Calculated properties

| formula | space group | method | result |
|---|---|---|---|
| CdCa2AsP | Cmc21, orthorhombic | r²SCAN+rVV10 | mean Bader effective charge Q_B of Ca 1.43 e; mean Bader effective charge Q_B of Cd 0.29 e; mean Bader effective charge Q_B of As -1.60 e; mean Bader effective charge Q_B of P -1.56 e |
| ordered RhIn0.8Ga0.2 | P4/mmm, tetragonal | r²SCAN | mean Bader effective charge Q_B of Rh -0.68 e; mean Bader effective charge Q_B of In 0.69 e; mean Bader effective charge Q_B of Ga 0.65 e |
| Pd6MgAs2 | C2/m, monoclinic | r²SCAN | mean Bader effective charge Q_B of Mg 1.62 e; mean Bader effective charge Q_B of Pd -0.28 e; mean Bader effective charge Q_B of As 0.04 e |
| PuSbOSe2 | P4/nmm | r²SCAN+rVV10 | mean Bader effective charge Q_B of Pu 2.08 e; mean Bader effective charge Q_B of Sb 0.92 e; mean Bader effective charge Q_B of O -1.30 e; mean Bader effective charge Q_B of Se -0.85 e |
| Sn2RhLa3 | Pnma, orthorhombic | r²SCAN | mean Bader effective charge Q_B of La 1.36 e; mean Bader effective charge Q_B of Rh -1.29 e; mean Bader effective charge Q_B of Sn -1.39 e |
| ordered Ba0.75Ca0.25Zn | P4/mmm, tetragonal | r²SCAN | mean Bader effective charge Q_B of Ba 1.03 e; mean Bader effective charge Q_B of Ca 1.29 e; mean Bader effective charge Q_B of Zn -1.10 e |
| MnHfSi2 | Pbam, orthorhombic | r²SCAN | mean Bader effective charge Q_B of Hf 1.51 e; mean Bader effective charge Q_B of Mn 0.00 e; mean Bader effective charge Q_B of Si -0.75 e |
| Pt12TiSc3 | P4/mmm, tetragonal | r²SCAN | mean Bader effective charge Q_B of Sc 1.72 e; mean Bader effective charge Q_B of Ti 1.70 e; mean Bader effective charge Q_B of Pt -0.57 e |